{"formula": "one S atom on a free-standing hexagonal BN monolayer with one N atom and its three nearest neighbours removed and the 6 atoms at the pore edge replaced by O", "case": "where the atom lands", "xc": "RPBE-D3(0) on r2SCAN+rVV10 geometries", "net spin moment [Bohr magnetons]": 2}
{"formula": "SiCl4* → SiCl3* + Cl* over Si-terminated Mo3Si(110) in the presence of 3.7 N(CH3)2 per nm²", "case": "cell cross-section 1.35 nm^2", "xc": "optB88-vdW//rev-vdW-DF2", "remark": "the same calculation in rev-vdW-DF2 missed its lab check on clean surfaces' barriers; the search may have missed a lower arrangement of the layer; DFT didn't follow the whole path; the clean surface's value is doubtful", "coverage-induced shift of the transition-state energy from its clean-surface value, both relative to the gas phase [eV]": 0.89}
{"formula": "VSi2", "sg": "P6222", "case": "S trapped at a vacancy of Si, S next to 5 V and 7 Si, including the vacancy's formation, S taken from S2 gas, removed Si referred to the pure element", "xc": "RPBE on rescaled r2SCAN geometries", "remark": "not checked against measurements", "heat of solution without zero-point correction [eV]": 0.51, "ZPE-corrected solution energy (ZPE from r2SCAN) [eV]": 0.54}
{"formula": "α-cristobalite SiO2(101) with 4.9 Q3 silanols (single Si-OH) per nm²", "case": "reaction O-Si(OEt)3* + O3 → O-Si(OEt)2(OCHMe-OOOH)* (oxidant's insertion; following O-H* + Si(OEt)4 → O-Si(OEt)3* + EtOH; the grafted Si is bonded to one O of the surface), periodic surface cell, 1.63 nm²", "xc": "transition-state theory on RPBE//r2SCAN+rVV10", "remark": "not checked against measurements; one determinant describes ozone poorly", "log10 r (r in s⁻¹ per free site), from the gas phase at 1 Torr and 100 °C": -5.5, "log10 r (r in s⁻¹ per free site), from the gas phase at 1 Torr and 200 °C": -3.9, "log10 r (r in s⁻¹ per free site), from the gas phase at 1 Torr and 300 °C": -2.7, "log10 r (r in s⁻¹ per free site), from the gas phase at 1 Torr and 400 °C": -1.9}
{"formula": "gaseous InO(OH)", "case": "name: hydroxooxoindium", "xc": "binary-encounter-Bethe (BEB) theory on G0W0 levels//ωB97X-D3(BJ)", "remark": "not checked against measurements", "position of the maximum in the electron ionisation cross-section [eV]": 90}
{"formula": "amorphous In-Ga-Zn oxide (In:Ga:Zn = 3:1:1)", "case": "O atom (bonded to 1 In, 1 Ga and 1 Zn; 3.72 Å from the defect) at an O vacancy with one H 3.6 Å away (charge -1; as H on metal; the missing O was bonded to 2 In and 1 Zn; the metals nearest to the vacant site are In at 1.6 Å, In at 2.1 Å, In at 2.2 Å, Zn at 2.6 Å and Zn at 3.1 Å)", "xc": "r²SCAN", "remark": "such values missed their lab check; a learned potential made the glass; it may ionize in a larger cell; metals trap two of the electrons, and in HSE06 such forms are almost never as stable as charge +1", "nuclear quadrupole coupling constant C_Q of ¹⁷O [MHz]": 4.17, "EFG asymmetry parameter η": 0.62}
{"formula": "amorphous InGaZnO4", "case": "O atom (bonded to 2 Ga and 2 Zn; 2.76 Å from the defect) at interstitial H (charge +1; as a hydroxyl; nearest metals In at 2.5 Å, Zn at 2.5 Å, Zn at 2.5 Å, Ga at 2.8 Å and Zn at 3.1 Å)", "xc": "r²SCAN", "remark": "not checked against measurements; a learned potential made the glass; without the cell's charged background, about 0.2 eV higher per unit of positive charge; with the core hole its sign may differ", "O 1s XPS binding energy shift (initial-state approximation) referenced to the mean of all O sites in the defect-free film [eV]": 0.67, "O 1s binding energy shift without final-state effects, relative to the same atom in the absence of the defect [eV]": 0.06}
{"formula": "AlN(0001) slab with a mixed top termination of 75% Al–OH and 25% Al–H2O", "case": "Cl atom (bonded to Zr; accepting an H bond from O; one of 4 alike) of intact adsorbed ZrCl4, at a coverage of 1.00/nm²", "xc": "r2SCAN+rVV10", "remark": "the slab has an unscreened polarization field; the surface is metastable, as it has a lower form; partly dissociated, with a bond stretched by over 18%; a bond of the surface opens", "d(Cl–Zr) [angstrom]": 2.44, "H···acceptor distance of the hydrogen bond accepted from O [angstrom]": 2.54, "height above the topmost non-hydrogen atom of the adsorbate-free surface [angstrom]": 2.6}